{"formula": "Mg3TeSe2", "sg": "Cmc2_1", "xc": "r²SCAN", "shear modulus [GPa]": 16, "Young's modulus [GPa]": 43}
{"formula": "hexagonal Sb2Te", "xc": "r²SCAN+D4", "shear modulus [GPa]": 22, "Young's modulus [GPa]": 54}